Computed values

At the HSE06-D3(BJ)//r2SCAN+rVV10 level, the reaction O-[C5H13O2Si]* + Hf(OtBu)4 → O-Hf(OtBu)3* + [C5H13O2Si]OtBu (Hf(OtBu)4 = tetrakis(tert-butoxo)hafnium) at a full inhibitor layer of trimethoxy(propyl)silane (bound by Si(nPr)(OMe)3 + H* → SiC5H13O2* + CH4O; 2.8 per nm²) on amorphous SiO2 with 4.1 OH/nm² (1.45 nm² supercell) (remark: not checked against measurements; from a constrained structure, not a true saddle; one patch of a glass that a learned potential made; the slab has a lower form) shows a transition-state energy (relative to the separated reactants) of 4.83 eV and an activation barrier (from the adsorbed state) of 5.71 eV.
According to optB88-vdW//r2SCAN+rVV10, the reaction Hf(NMe2)4 → Hf(NMe2)3* + NMe2* (Hf(NMe2)4 = tetrakis(dimethylamido)hafnium) at a full inhibitor layer of butyl(dimethylamino)dimethylsilane (bound by SiMe2(nBu)(NMe2) → SiC8H20N* + ½ H2; 2.0 per nm²) on clean W(110) surface (1.48 nm² supercell) (remark: not checked against measurements) has a transition-state energy (relative to the separated reactants) of 1.63 eV, an activation barrier (from the adsorbed state) of 2.84 eV and a shift of the transition-state energy by the inhibitor (inhibited less uninhibited surface, each at its best site) of 4.60 eV.
At the optB88-vdW//r2SCAN+rVV10 level, the reaction HfCp(NMe2)3 → C11H22HfN3* + H* (by C-H scission; HfCp(NMe2)3 = (cyclopentadienyl)tris(dimethylamido)hafnium) at a full inhibitor layer of trimethylamine (bound by NMe3 → C3H8N* + ½ H2; 3.2 per nm²), less one molecule per cell, on bare Ru(0001) (1.57 nm² cell) (remark: not checked against measurements) shows a transition-state energy (relative to the separated reactants) of -0.52 eV, an activation barrier (from the adsorbed state) of 0.67 eV, a shift of the transition-state energy by the inhibitor (inhibited less uninhibited surface, each at its best site) of 1.66 eV and a reaction energy (from the separated reactants to the adsorbed products) of -1.10 eV.
According to ωB97M-V//r2SCAN+rVV10, the reaction [C5H7O2]* + Hf(NMe2)4 → NMe2* + [C5H7O2]Hf(NMe2)3 (Hf(NMe2)4 = tetrakis(dimethylamido)hafnium) at a full inhibitor layer of acetylacetone (enol) (bound by Hacac + NH2* → C5H7O2* + NH3; 3.4 per nm²), less one molecule per cell, on amorphous Si3N4 with 4.3×10¹⁴ cm⁻² NH2 and 4.3×10¹⁴ cm⁻² NH (1.16 nm² supercell) (remark: not checked against measurements; from a constrained structure, not a true saddle; its edge-sharing tetrahedra may be unusually reactive; one patch of a glass that a learned potential made; the slab has a lower form) has a transition-state energy (relative to the separated reactants) of 2.80 eV and an activation barrier (from the adsorbed state) of 3.91 eV.